Task: estimate the MACE-MPA-0 (machine-learned potential) result for La₄Pb₂O (I4/mmm, tetragonal).
Answer: elastic constant C44 15.20 GPa, Poisson's ratio (Hill average) 0.300, longitudinal speed of sound in a polycrystal 3.156 km/s, transverse speed of sound in a polycrystal 1.687 km/s and elastic Debye temperature 179.9 K

Task: estimate the PET-OMAD-S (machine-learned potential) result for Cu3VS4 (I-42m).
Answer: elastic constant C44 22.36 GPa, Poisson's ratio (Hill average) 0.404, longitudinal speed of sound in a polycrystal 5.181 km/s, transverse speed of sound in a polycrystal 2.079 km/s and elastic Debye temperature 271.6 K

Q: What does SevenNet-l3i5 (machine-learned potential) give for SrMgS₂O₈ (R3̄, rhombohedral)?
A: The elastic constant C44 is 31.47 GPa, the Poisson's ratio (Hill average) is 0.246, the longitudinal speed of sound in a polycrystal is 5.250 km/s, the transverse speed of sound in a polycrystal is 3.045 km/s and the elastic Debye temperature is 436.0 K.

Q: What does PET-MAD-S 1.6 (machine-learned potential) give for La₃Au₃AsP₂H₃ (R3, rhombohedral)?
A: The elastic constant C44 is 38.47 GPa, the Poisson's ratio (Hill average) is 0.314, the longitudinal speed of sound in a polycrystal is 3.819 km/s, the transverse speed of sound in a polycrystal is 1.988 km/s and the elastic Debye temperature is 252.3 K.

Q: What does SevenNet-l3i5 (machine-learned potential) give for Hf2VAl (P4/mmm)?
A: The elastic constant C44 is 42.69 GPa, the Poisson's ratio (Hill average) is 0.375, the longitudinal speed of sound in a polycrystal is 4.229 km/s, the transverse speed of sound in a polycrystal is 1.891 km/s and the elastic Debye temperature is 242.0 K.

Q: What does PET-OMat-S (machine-learned potential) give for Mn8Sn (I4/mmm)?
A: The elastic constant C44 is 122.5 GPa, the Poisson's ratio (Hill average) is 0.326, the longitudinal speed of sound in a polycrystal is 5.903 km/s, the transverse speed of sound in a polycrystal is 3.003 km/s and the elastic Debye temperature is 439.0 K.

Q: What does PET-OMat-S (machine-learned potential) give for Cr₈Os (I4/mmm, tetragonal)?
A: The elastic constant C44 is 105.0 GPa, the Poisson's ratio (Hill average) is 0.272, the longitudinal speed of sound in a polycrystal is 6.324 km/s, the transverse speed of sound in a polycrystal is 3.539 km/s and the elastic Debye temperature is 512.7 K.

Q: What does MACE-MPA-0 (machine-learned potential) give for Fe3Pb2 (R-3m)?
A: The elastic constant C44 is 35.33 GPa, the Poisson's ratio (Hill average) is 0.292, the longitudinal speed of sound in a polycrystal is 3.091 km/s, the transverse speed of sound in a polycrystal is 1.675 km/s and the elastic Debye temperature is 210.7 K.